{"formula": "antiferroelectric PbZrO₃", "case": "B_Zr", "xc": "DD-RSH-CAM", "remark": "this charge state isn't settled", "d_min(B–O), q = +1 [angstrom]": 1.38, "displacement of B from the lattice site in charge state +1 [angstrom]": 1.19, "d_min(B–O), q = -1 [angstrom]": 1.38, "displacement of B from the lattice site in charge state -1 [angstrom]": 1.12, "d_min(B–O), q = -5 [angstrom]": 1.35, "displacement of B from the lattice site in charge state -5 [angstrom]": 1.37}
{"formula": "Aurivillius-phase SrBi₂Ta₂O₉", "sg": "Cmc2₁, orthorhombic", "case": "B_Sr", "xc": "DFT-r2SCAN", "d_min(B–O), q = +1 [angstrom]": 1.37, "displacement of B from the lattice site in charge state +1 [angstrom]": 1.59}